Calculated properties

| crystal | space group | case | method | remark | result |
|---|---|---|---|---|---|
| YSc2Cu | Cmcm | neutral Sc vacancy defect, periodic cell with 32 atoms | r²SCAN | - | density of states within about 0.4 eV of the Fermi level 1.071 states/eV per atom |
| Sc3RhZn8 | Cm | neutral Sc vacancy (next to 3 Rh, 1 Sc and 12 Zn), 36-atom cell | r²SCAN | - | density of states within about 0.4 eV of the Fermi level 0.492 states/eV per atom |
| ordered Mg0.625Zn0.375 | C2/m | Ga-for-Zn substitution (next to 8 Mg and 4 Zn), 1 out of 12 | TM | - | density of states within about 0.4 eV of the Fermi level 0.328 states/eV per atom |
| Ti3Cu4Al | Pmm2 | Ni-for-Cu substitution (site 3 of 3), 1 out of 16 | PBEsol | - | density of states within about 0.4 eV of the Fermi level 0.704 states/eV per atom |
| Mn6Ge2P | P-62m | neutral Mn-on-Ge antisite, periodic cell with 27 atoms | HSE06 | - | density of states within about 0.4 eV of the Fermi level 0.372 states/eV per atom; spin polarisation near the Fermi level -24.80 %; net spin moment of the cell 63.74 μB; largest spin moment on one atom 4.006 μB |
| Ca2IrPd3Sn4 | P-4m2 | Sr-for-Ca substitution, 1 out of 8 | r²SCAN | - | density of states within about 0.4 eV of the Fermi level 0.440 states/eV per atom |
| Pb2HfNbO6 | I4mm | neutral O vacancy (site 2 of 3), 30-atom cell | LDA | - | density of states within about 0.4 eV of the Fermi level 0.350 states/eV per atom |
| MgYSn2 | I-42m | neutral Mg-on-Y antisite (12-fold site), 32-atom cell | r2SCAN+rVV10 | - | density of states within about 0.4 eV of the Fermi level 0.267 states/eV per atom |
| In5N2P2Sb | I-4m2 | neutral In vacancy defect (next to 4 P), periodic cell with 30 atoms | LDA | - | density of states within about 0.4 eV of the Fermi level 0.289 states/eV per atom |
| Au2CuSn | R3m | Pd-for-Au substitution (10-fold site), 1 out of 16 | PBEsol | - | density of states within about 0.4 eV of the Fermi level 0.351 states/eV per atom |
| Pd4Mn5PtNi4 | Amm2 | - | PBEsol | not the ground state | density of states within about 0.4 eV of the Fermi level 1.140 states/eV per atom; spin polarisation near the Fermi level -27.92 %; largest spin moment on one atom 3.816 μB; energy of mixing from Pd2Pt3Ni2 and Pd2Mn3Ni2 in the I4mm structure -31.62 meV/atom |
| Nb5Mo4Al | P4/mmm | neutral C at an interstitial site, periodic cell with 40 atoms | PBEsol | - | density of states within about 0.4 eV of the Fermi level 0.688 states/eV per atom |